formula & functional & remark & reaction threshold energy from thermochemistry at 0 K [eV] \\
\hline
dissociative electron ionisation of an isolated CaBr$_{2}$ molecule giving neutral CaBr, Br⁺ and 2 outgoing electrons & ωB97M-V//ωB97X-D3(BJ) & not checked against measurements & 16.08 \\